First-principles data

Compound & Theory & Remark & Nearest-neighbor Ti–S distance in charge state +1 [Å] & Ti Bader charge, charge state +1 [e] & Nearest-neighbor Ti–S distance in charge state 0 [Å] & Ti Bader charge, charge state 0 [e] & Total spin moment, charge state -1 [μ_B] & Nearest-neighbor Ti–S distance in charge state -1 [Å] \\
\hline
Ti on W's site in free-standing monolayer WSSe (Janus 2H) & HSE06 & such sites, shapes and spins missed their lab check & 2.41 & 1.67 & 2.40 & 1.65 & 1 & 2.38 \\